Computed values

When Hf₂ZrCr₂N₅ (space group R3m, #160) (+1.5% biaxial strain in (0001), no Poisson relaxation) is calculated with PBEsol, the DOS near E_F (about ±0.2 eV) is 0.307 states/eV per atom, the degree of spin polarisation around E_F is -14.36 %, the maximum spin magnetic moment on a single atom is 2.451 μB, the E(ε) − E(0) is 8.813 meV/atom and the average in-plane normal stress (+ tensile, − compressive) is 9.165 GPa.